First-principles data

2H-AgGaO2 (space group P63/mmc), neutral Ga interstitial, 32-atom cell, from the pure elements by PET-OMat-S (machine-learned potential) → defect formation energy 2.24 eV